When a neutral Al-on-Mg antisite in Mg2IrAl3 (space group P63/mmc) (36-atom cell) is calculated with HSE06, the electronic density of states near the Fermi level (within about 0.4 eV) is 0.322 states/eV per atom.
When Y4P4TeSe3 (space group Cm) is calculated with PET-MAD-S 1.6 (machine-learned potential), the volume per atom is 22.3 A^3/atom.
When CuPd5AuSn (space group Amm2, #38) is calculated with HSE06, the volume per atom is 15.5 A^3/atom.
We ran SG4 on an Y3Au2Ga(110) slab (space group P4/mmm, #123) (10.0 Å thick) and found that its calculated E_gap is 0.00 eV.
We ran r²SCAN+SOC on the neutral Mg vacancy (8-fold site) in Mg10LaPd2 (space group P-1, #2) (26-atom supercell, referenced to the pure elements) (remark: doubtful: it includes the strain energy of another functional's geometry) and found that its energy of formation is 0.85 eV.
When the (101) surface of TiZn (space group P4/mmm) (4.5 Å film) is calculated with HSE06, the calculated E_gap is 0.00 eV.
When a sheet of HfPtS4 (space group C2/m) (2 layers) is calculated with rev-vdW-DF2, the E_vac − E_CBM is 5.19 eV.
When a neutral S vacancy (site 1 of 2) in Pt3TeS2Se3 (space group P3m1) (36-atom cell, from the pure elements) is calculated with r²SCAN+D3(BJ), the energy of formation is 2.24 eV.
We ran PBEsol on a CaCuPtGe2(100) slab (space group I-4m2, #119) (4.2 Å thick) and found that its E_surf is 0.98 J m⁻².
When the neutral As vacancy (site 2 of 6) in In2Ga5As6Sb (space group Imm2, #44) (calculated in a cell of 28 atoms) is calculated with HSE06 (remark: doubtful: the moment doesn't fit the electron count, so bands are partly filled on this k-mesh), the calculated energy gap between occupied and unoccupied states is 0.000 eV, the total spin moment per cell is 0.750 Bohr magnetons and the largest local spin magnetic moment μ_spin is 0.129 Bohr magnetons.
We ran PBEsol+DMFT on Ni8N (space group Fm-3m, #225) and found that its max. long-lived d moment (PM state) is 0.575 Bohr magnetons and its maximum equal-time d-shell moment is 1.061 Bohr magnetons.
When the neutral Rh vacancy (site 3 of 5) in Rh14CuAl (space group P4/mmm, #123) (32-atom supercell, referenced to the pure elements) is calculated with r2SCAN, the energy of formation is 1.78 eV.
We ran LDA on TiFeAs (space group P-62m, #189) (remark: doubtful: it includes the strain energy of another functional's geometry) and found that its E_f is -0.83 eV/atom.
When the neutral K vacancy in RbKNaSb (space group F-43m, #216) (calculated in a cell of 32 atoms) is calculated with PBEsol (remark: doubtful: the moment doesn't fit the electron count, so bands are partly filled on this k-mesh), the total spin moment per cell is 0.763 Bohr magnetons and the largest local spin magnetic moment μ_spin is 0.037 Bohr magnetons.
We ran MS0 on Bi2Si3O9 (space group P6_3/m, #176) (remark: doubtful: it includes the strain energy of another functional's geometry) and found that its E_f is -2.34 eV/atom.
We ran TASK on the (001) surface of AuAl (space group P4/nmm) (21.0 Å film) and found that its calculated E_gap is 0.00 eV. Experiment gives bulk AuAl (phase not stated) a band gap of 0 eV (metallic, no gap).